At the HSE06 (relaxed in HSE06) level, F at an interstitial site in amorphous InGaZnO₄ formed by cooling at 270 K/ps (site where it relaxes to a fluoride ion in the -1 charge state, F coordinated to Ga (1.97 Å) and In (2.18 Å), Fermi level at the CBM, relative to ½F₂) (remark: a learned potential made the glass; not checked against measurements; one site in one model) shows a formation energy at charge -1 of -3.32 eV.
At the DD-r2SCAN level, a defect pair of nitrogen on a lattice site and tin on a lattice site in Ge (lowest-energy configuration for each charge state) shows a relaxation volume (charge state +1, electron reservoir at the VBM) of -13.7 Å³, an Ω_rel for q = +1 with EF at the conduction-band minimum of -5.9 Å³, a strain derivative of the defect formation energy, dE_f/dε, for biaxial tension in the (001) plane, q = +1, EF at the VBM of 82 meV/%, a lowest slope of formation energy vs. tensile strain among defect orientations, uniaxial stress along [110], charge +1, Fermi level at the valence band maximum of 38 meV/% and a max. dE_f/dε over orientations (uniaxial stress ∥ [110], tensile ε > 0, q = +1, EF = E_VBM) of 43 meV/%.
According to r²SCAN, an excess Re atom in non-crystalline Hf₄₁Si₁₁N₄₈ (initially placed in the largest voids and relaxed, averaged over sites) (remark: not checked against measurements; a learned potential made the glass) has an insertion energy relative to bulk Re of 1.15 eV.
According to r2SCAN+rVV10 on rescaled rev-vdW-DF2 geometries, substitutional Zr on one Si site 0.5 Å below the Si-terminated (112) surface of tetragonal WSi₂ (Zr moves off-site on relaxation) (remark: the same calculation in rev-vdW-DF2 missed its lab check on pure metals) has a substitutional formation energy E_form (Zr supplied by solid zirconium, Si removed to solid silicon) of -0.38 eV and an impurity segregation energy, E(this site) − E(same site type 4.4 Å deep) of -1.89 eV.